- CsTmCdTe3 in Cmcm, (130) surface: r2SCAN+rVV10 surface energy 0.39 J/m2
- Al5IrSc (100) in P4/mmm, No. 123: DFT-r2SCAN surface energy 1.66 J/m2
- zinc azide (010) in P21/c, No. 14: r2SCAN+rVV10 surface energy 0.19 J/m2
- ScZr2Sb in P42/mmc, (210) surface: r2SCAN+rVV10 surface energy 1.59 J/m2
- HgBa (321) in Pm-3m, No. 221: DFT-r2SCAN surface energy 0.49 J/m2
- WSn7Ag16Te8S16 (010) in Fmm2, No. 42: DFT-r2SCAN surface energy 0.26 J/m2
- ZnLa3N (101) in Pnma, No. 62: DFT-r2SCAN surface energy 0.83 J/m2
- AlMgCsF6 (110) in Imma, No. 74: r2SCAN+rVV10 surface energy 0.87 J/m2
- Nb5Ga4 in P63/mcm, (11-21) surface: DFT (LDA) surface energy 2.47 J/m2
- wurtzite-stannite CdCu2SiSe4 (110): DFT-r2SCAN surface energy 0.25 J/m2
- SrNd2Al2O7 in I4/mmm, (101) surface: DFT-r2SCAN surface energy 1.52 J/m2
- Hf4GeC2 (130) in Cmcm, No. 63: r2SCAN+rVV10 surface energy 2.06 J/m2